When the (10-10) surface of Pb6Se5Te (P-3m1) (3.8 Å film) is calculated with HSE06, the electron affinity (EA) is 3.51 eV. When the (100) facet of Ca2MoO5 (C2, no. 5) (12.9 Å thick film) is calculated with HSE06, the electron affinity (EA) is 2.11 eV. When the (010) facet of Cs2SrZn2S4 (C2/m, no. 12) (4.1 Å thick film) is calculated with r²SCAN+D3(BJ)-ATM, the electron affinity (EA) is 1.61 eV. We ran rev-vdW-DF2 on a sheet of ScSCl (Pmmn, no. 59) (2L) and found that its electron affinity (EA) is 4.89 eV. When the (11-20) facet of Cs2AgAuTe2 (P-6m2, no. 187) (7.1 Å thick film) is calculated with HSE12, the electron affinity (EA) is 2.14 eV. When the (010) surface of Na2CrF4 (P21/c) (4.7 Å film) is calculated with PBEsol, the electron affinity (EA) is 1.83 eV. When the (11-20) facet of FrRhF6 (R-3, no. 148) (4.0 Å thick film) is calculated with HSE06, the electron affinity (EA) is 6.68 eV. We ran r²SCAN on the (11-20) facet of ZnInPS (R3m, no. 160) (12.0 Å thick film) and found that its electron affinity (EA) is 3.81 eV. When the (11-20) facet of Y2ScN3 (P-3m1, no. 164) (10.0 Å thick film) is calculated with LDA, the electron affinity (EA) is 2.78 eV. When the (11-20) facet of RhAl3S6 (R-3, no. 148) (9.0 Å thick film) is calculated with PBEsol, the electron affinity (EA) is 5.74 eV. When the (001) surface of AlP (P42/mnm) (7.8 Å film) is calculated with HISS, the electron affinity (EA) is 3.42 eV. When the (001) facet of MgZnS2 (Pnma, no. 62) (13.7 Å thick film) is calculated with mBEEF, the electron affinity (EA) is 3.17 eV.